{"compound": "a single Ta adatom on Cu(100)", "method": "transition-state theory on r2SCAN+rVV10", "remark": "this method missed its lab check on barriers; functionals disagree on its spin; the prefactor is assumed, and may be tenfold off", "k_ex per path, adatom ↔ surface atom (T = 25 °C) [s⁻¹]": 80, "k_ex per path, adatom ↔ surface atom (T = 100 °C) [s⁻¹]": 10000, "k_ex per path, adatom ↔ surface atom (T = 250 °C) [s⁻¹]": 2.6e+06, "k_ex per path, adatom ↔ surface atom (T = 400 °C) [s⁻¹]": 5.5e+07}